Calculated properties

| crystal | symmetry | system | functional | remark | result |
|---|---|---|---|---|---|
| reaction Si2H6* + Br* → SiH3SiH2* + HBr* on Si-terminated ZrSi2(021) (axes c < a < b) | - | - | rev-vdW-DF2 | not checked against measurements; a pose with a barely broken bond is lower | ΔEr (each adsorbed species calculated separately) 0.63 eV |
| amorphous In-Ga-Zn oxide (In:Ga:Zn = 1:1:2) | - | Ga atom (neighbours O at 1.79, 1.84, 1.85 and 1.87 Å; nearest metal Zn at 2.63 Å), defect-free, quenched sample 6 | LAK ΔSCF on r2SCAN geometries | not checked against measurements; a learned potential made the glass | ΔBE(Ga 2p) relative to the Ga mean in the defect-free film -0.45 eV |
| Mo | Im-3m, No. 229 | unsupported 1.78-nm-thick nanosheet with (110) faces, made, 8 atomic layers | RPBE on rescaled r2SCAN geometries | not checked against measurements | E − E_bulk per atom at 0 K 0.295 eV atom⁻¹; effective surface energy γ_eff at 0 K (excess energy per nominal area) 2.65 J/m^2 |
| step in which adsorbed CHCHCHCHCHO and adsorbed O react to give adsorbed CCHCHCHCHO and adsorbed OH on Ni(111) | - | - | r2SCAN+rVV10//rev-vdW-DF2 | not checked against measurements | ΔEr (each adsorbed species calculated separately) 0.11 eV |
| 5-layer stack of BN in Ab Bc Cb Bc Ab stacking | - | sites lettered from the bottom, anions in capitals | rev-vdW-DF2 with spin-orbit coupling | not checked against measurements | difference in mean electrostatic potential at the atomic sites (layer 2 minus layer 1, counted from the bottom) 161.0 mV; difference in mean electrostatic potential at the atomic sites (layer 3 minus layer 2, counted from the bottom) 5.8 mV; difference in mean electrostatic potential at the atomic sites (layer 4 minus layer 3, counted from the bottom) -5.8 mV; difference in mean electrostatic potential at the atomic sites (layer 5 minus layer 4, counted from the bottom) -161.0 mV |
| HfO2 | Pca2_1, No. 29 | Ta_Hf defect, net spin 2 μB at charge -1 and 1 μB at charge -2 | DD-r2SCAN | one charge is never the lowest (negative U) | ε(-1/-2) − Ev 5.97 eV; Ec − ε(-1/-2) 0.90 eV |
| SiI2CH2CHCH2 on Si-terminated CoSi2(111) | - | - | RPBE//rev-vdW-DF2 | the same calculation in rev-vdW-DF2 missed its lab check | ΔE_form (ref. CH4(g), SiH4(g), HI(g), H2(g)) 1.85 eV |
| V_O containing one H in amorphous In_1Ga_1Zn_4O_x | - | charge +1, with H bonded to Ga at 1.64 Å, Zn at 1.83 Å, and 2.80 Å from the nearest O | r2SCAN | a learned potential made the glass; this method's wavenumbers just missed their lab check | maximum harmonic vibrational wavenumber of H 1618 1/cm; net Bader charge of H -0.46 e |
| bixbyite In2O3 | Ia-3 | interstitial N, charge 0, spin 1/2, about C1 symmetry, nucleus: N with 1 O at 1.34 Å and 3 In at 2.13 to 2.40 Å, part of the defect and with the most spin | HSE06 | - | nitrogen-14 hyperfine interaction tensor eigenvalue closest to zero -8.79 MHz; intermediate-magnitude principal value of the ¹⁴N hyperfine tensor -11.1 MHz; largest-magnitude principal component of the nitrogen-14 hyperfine interaction 74.8 MHz; core-polarization contribution to the ¹⁴N isotropic hyperfine coupling constant -27.9 MHz |
| bare Cu(111) | - | reaction [C6H5S]* + HfCp(NMe2)3 → NMe2* + [C6H5S]Hf(C5H5)(NMe2)2 (HfCp(NMe2)3 = (cyclopentadienyl)tris(dimethylamido)hafnium) at a full inhibitor layer of benzenethiol (bound by PhSH → C6H5S* + ½ H2; 5.4 per nm²), 1.48 nm² cell, gas at 10 Pa | transition-state theory on rev-vdW-DF2//r2SCAN+rVV10 | not checked against measurements; a surface atom is drawn up, over an unknown barrier; an inhibitor lifts off the surface, over an unknown barrier; from a constrained structure, not a true saddle; with estimated vibrations | Arrhenius activation energy for reaction from the adsorbed state (250 °C) 1.47 eV; lg(k/s⁻¹) for the reaction starting from the adsorbed state, 250 °C -1.4; decadic logarithm of the reverse reaction rate constant, k in s⁻¹, at 250 °C 7.9; log10 of the gross forward rate per site in s⁻¹ at 250 °C, not corrected for the reverse reaction -11.7 |
| gas-phase reaction OsCp2 + H2O → OsCp(OH) + CpH | - | - | CCSD(T)//PBE0-D3(BJ) | not checked against measurements | ΔH_rxn at 298 K 264.4 kJ mol⁻¹ |
| gaseous SnCl3(NEtMe)⁻ | - | doublet, anion of: trichloro(ethylmethylamido)tin | ωB97X-D3(BJ) | - | Hirshfeld charge q(Sn) 0.40 e; Hirshfeld charge q(Cl) per atom -0.35 e; sum of Hirshfeld atomic charges over the ethylmethylamido ligand -0.34 e; Hirshfeld spin on Sn 0.43; lowest Hirshfeld spin population on a single Cl atom 0.17; maximum Hirshfeld spin population ρs(Cl) 0.18 |